First-principles data

GaAs (space group P63/mmc) (at 1.5 GPa) was studied in GFN1-xTB (tight binding), where its elastic tensor component C$_{44}$ equals 5.72 GPa and its VRH Poisson's ratio equals 0.322. In the lab, GaAs (F-43m) at ambient pressure shows a Poisson's ratio of 0.24.
Within MACE-MPA-0 (machine-learned potential), RuIr (space group #123) (ε$_{biax}$ = +2.25% in the (001) plane) (remark: without LO-TO splitting) is found to have a highest phonon wavenumber at q = 0 (without LO–TO splitting) of 124 cm⁻¹.
Within PBEsol, Pb$_2$ZrTiO$_6$ (space group #25) (remark: doubtful) is found to have a m$_e$* of 1.01 m0.
Li$_2$In$_3$Sn$_2$Pb (space group #47) (ε$_{biax}$ = +1.5% in the (001) plane) was studied in PBE, where its V/N equals 25 Å³/atom.
Ti3TaCo12 (space group R-3m) was studied in optB86b-vdW, where its theoretical energy gap equals 0.0 eV.
Within GW (G0W0 from PBE), Sc2Ge2Se5 (space group P-3m1) (remark: doubtful: differences from other cells or methods may come from unequal k-meshes, smearings or other settings) is found to have a theoretical energy gap of 1.1 eV.
Within GFN1-xTB (tight binding), Sn5Ge3Si4 (space group P3m1) is found to have a V/N of 27 Å³/atom.
Within LDA, fcc Ni (initial space group Fmmm, No. 69) is found to have a density of states within about 0.2 eV of the Fermi energy of 1.585 states/eV per atom, an average Fermi velocity of 3.007 10⁵ m/s, a degree of spin polarisation around E$_F$ of -79.73 %, a G$_{VRH}$ of 113.9 GPa, an aggregate Young's modulus Y (VRH) of 298.0 GPa and an elastic tensor component C$_{11}$ of 353.4 GPa. In experiments on it, the shear modulus is 80 GPa, the Young's modulus is 210 GPa (fcc) and the C11 is 246.5 GPa (fcc).
Within PET-OMAD-S+D3(BJ) (machine-learned potential), ordered W$_{0.5}$Mo$_{0.5}$S$_2$ (space group #187) (remark: without LO-TO splitting) is found to have a highest phonon wavenumber at q = 0 (without LO–TO splitting) of 468 cm⁻¹.
Y$_2$Se$_2$Te (space group #119) was studied in LDA, where its E$_f$ equals -1.5 eV atom⁻¹.
NaLiMo$_2$O$_4$ (space group #12) (ε$_{biax}$ = -0.8% in the (100) plane) was studied in PBEsol, where its lattice constant a equals 11.16 Å, its b-axis lattice constant equals 2.788 Å, its unit-cell parameter c equals 5.030 Å, its D$_{calc}$ equals 6.117 g cm⁻³, its mean nearest-neighbour (NN) spacing equals 2.085 Å and its d$_{min}$(O–first shell) equals 2.038 Å.
MnFe2Pd4Pt5 (space group Pmm2) (on the lattice of MnFe2Pd4Ni5) was studied in PBEsol, where its density of states within about 0.4 eV of the Fermi energy equals 0.915 states/eV per atom, its degree of spin polarisation around E$_F$ equals -20.56 % and its largest local spin magnetic moment μ$_{spin}$ equals 3.512 μB.
GeBiSbTe4 (space group C2/m) (+1% biaxial strain in the (010) plane, other dimensions held) was studied in r2SCAN, where its mean nearest-neighbour (NN) spacing equals 3.007 Å, its d$_{min}$(Ge–first shell) equals 2.967 Å and its longest Ge bond length in the first coordination shell equals 3.009 Å.
Within LDA, Sr$_2$HfZrO$_6$ (space group #87) is found to have an E$_f$ of -3.8 eV atom⁻¹.
Within PBE+D3(BJ), NaS (space group #221) (remark: doubtful: it includes the strain energy of another functional's geometry) is found to have an energy difference ΔE with respect to the P63/mmc phase of 336.9 meV/atom.
Within PBE+D3, Al2PAs (space group R3m) is found to have a m$_e$* of 0.34 m0.
Within PBEsol, Sr$_2$CaF$_6$ (space group #71) is found to have an E$_f$ of -3.9 eV atom⁻¹.
ordered GeS$_{0.25}$Te$_{0.75}$ (space group #6) was studied in r2SCAN (remark: doubtful: it includes the strain energy of another functional's geometry), where its E$_f$ equals 0.0 eV atom⁻¹.
Within PBE, AuAgIn6 (space group R-3m) is found to have an E$_f$ of 0.0 eV atom⁻¹.
YGa$_2$AlN$_4$ (space group #6) (ε$_{biax}$ = -1.6% in the (001) plane) was studied in HSE06@PBE, where its theoretical minimum direct band gap equals 3.438 eV.
HfSiO$_4$ (space group #46) (P = 3 GPa) was studied in HSE06, where its theoretical energy gap equals 6.0 eV. Measurements on HfSiO4 (amorphous) at ambient pressure find a band gap of 6.0 eV.
LiCaGaF6 (space group P-31c) was studied in r2SCAN (remark: doubtful: it includes the strain energy of another functional's geometry), where its E$_f$ equals -3.4 eV atom⁻¹.
Ru$_2$Ni (space group #129) (ε$_{biax}$ = +2% in the (100) plane) was studied in r2SCAN, where its theoretical energy gap equals 0.0 eV.
Within LDA, wurtzite AlN (space group P63mc) (-0.8% uniaxial strain along [0001]) is found to have a m$_e$* of 0.32 m0.
BaAu$_2$ (space group #191) was studied in PBE+D3, where its average Fermi velocity equals 7.070 10⁵ m/s.
KNbS3 (space group R3m) (-0.75% uniaxial strain along [0001]) was studied in PBE, where its V/N equals 24 Å³/atom.
2H-WSSe (under +5.4% shear between [0001] and [11$\bar{2}$0]) was studied in GFN1-xTB (tight binding), where its strain energy per atom equals 2.197 meV/atom and its σ$_{shear}$ equals 0.641 GPa.
Li$_3$PS$_4$ (space group #121) (+1.5% (110) biaxial strain, out-of-plane dimension fixed) was studied in PBE+D3(BJ) (remark: doubtful), where its m$_e$* equals 1.15 m0.
Within mBJ, Zn5SSe3Te (space group Imm2) (+3% biaxial strain in the (001) plane) is found to have a m$_h$* (harmonic average over directions) of 0.470 m0.
Pt$_5$CoSi$_2$Ge (space group #6) (ε$_{biax}$ = +1% in the (001) plane) was studied in PBEsol, where its theoretical energy gap equals 0.0 eV.
Sr$_2$TiRuO$_6$ (space group #87) (ε$_{biax}$ = +2.4% in the (001) plane) was studied in PBE, where its lattice constant a equals 5.707 Å, its unit-cell parameter c equals 7.794 Å, its D$_{calc}$ equals 5.498 g cm⁻³, its mean nearest-neighbour (NN) spacing equals 2.135 Å, its d$_{min}$(Ti–first shell) equals 1.930 Å and its longest Ti bond length in the first coordination shell equals 2.013 Å.
delta-MoN (space group #186) was studied in LDA, where its density of states within about 0.4 eV of the Fermi energy equals 0.402 states/eV per atom.